Computed values

Formula & Symmetry & System & Functional & Remark & Result \\
\hline
NaKFrP & #164 & - & DFT (PBEsol) & - & lowest Γ-point phonon frequency excluding acoustic modes (imaginary reported as negative) 21.93 1/cm \\
Pd$_5$MnAs & #123 & parallel spin configuration & DFT (PBEsol) & - & net spin moment 0.6 μB/atom \\
Ni$_5$Pt$_3$Ge$_3$Si$_5$ & #8 & under an applied pressure of 3 GPa & DFT (r2SCAN) & - & electronic density of states near the Fermi level (within about 0.4 eV) 0.294 states/eV per atom \\
SnSr$_2$Cl$_8$ & #12 & - & DFT (PBEsol) & doubtful & hole effective mass m$_h$* harmonically averaged over directions 1.217 m₀ \\
BScN2 & P-3m1 & - & RPA@r2SCAN & - & ΔH$_f$ -0.8 eV atom⁻¹ \\
FeCu12In3 & P4/mmm & +1.5% uniaxial strain along [100] & SevenNet-l3i5 (machine-learned potential) & - & average volume per atom 14 Å3/atom \\
MoNbS$_4$ & #160 & - & EV93 & - & electronic density of states near the Fermi level (within about 0.2 eV) 0.450 states/eV per atom \\
ZnPb$_4$S$_5$ & #79 & - & PET-OMAD-S (machine-learned potential) & - & average volume per atom 24 Å3/atom \\
Zn$_3$Se$_2$Te & #156 & - & hybrid DFT (HSE06) & - & average volume per atom 25 Å3/atom \\
Ti$_6$TeS & #6 & - & HISS+SOC & - & calculated band gap E$_g$ 0.0 eV \\
H$_4$MnO$_2$Cl$_2$ & #12 & under uniaxial strain of +3% in the [001] direction, other dimensions fixed & DFT (PBEsol) & not the ground state & calculated band gap E$_g$ 1.6 eV \\
CoRb$_2$CsO$_4$ & #119 & - & DFT (PBEsol) & doubtful: two programs disagree under PBEsol & largest atomic spin magnetic moment 1.855 μB \\